DFT results

amorphous B64H15Si14N7 at 2.358 g/cm³
functional: DFT-r2SCAN
remark: a learned potential made the glass
static relative permittivity: 16.4

non-crystalline SiCaON (26.1 at.% Si, 13.4 at.% Ca, 50.2 at.% O and 10.3 at.% N)
functional: DFT-r2SCAN
remark: a learned potential made the glass
static relative permittivity: 8.54

non-crystalline As-Se-Ge (31 at.% Se and 25 at.% Ge, balance As)
functional: r²SCAN with HSE06's shift
remark: a learned potential made the glass; this method failed a lab check: Tauc gap, between like materials
calculated optical band gap Eg from the Tauc plot: 0.994 eV

non-crystalline hafnium zirconium lanthanum tellurium oxide (Te/(Hf+Zr+La+Te) = 0.27, Zr/(Hf+Zr+La+Te) = 0.24, La/(Hf+Zr+La+Te) = 0.06)
functional: r²SCAN+rVV10
remark: a learned potential made the glass
ρ: 6.927 g/cc
elastic modulus: 93.2 GPa
⟨CN_cation⟩: 5.73
average bond length: 2.107 Å
energy of formation: -2.99 eV per atom

amorphous Ge49Ga10Se41
functional: DFT-r2SCAN
remark: a learned potential made the glass
static relative permittivity: 19.2

non-crystalline lanthanum silicon oxide (La₀.₈₉Si₀.₁₁O₁.₅₅₅)
functional: r²SCAN+rVV10
remark: a learned potential made the glass
ρ: 5.993 g/cc
elastic modulus: 76.4 GPa
⟨CN_cation⟩: 6.27
average bond length: 2.410 Å
energy of formation: -3.62 eV per atom

amorphous As43Te30Se17S10
functional: r²SCAN with HSE06's shift
remark: a learned potential made the glass; this method failed a lab check: Tauc gap, between like materials
calculated optical band gap Eg from the Tauc plot: 1.02 eV

non-crystalline Si-Ti-Te-O (cation ratio Si:Ti:Te = 34:7:59)
functional: DFT-r2SCAN
remark: a learned potential made the glass
static relative permittivity: 13.3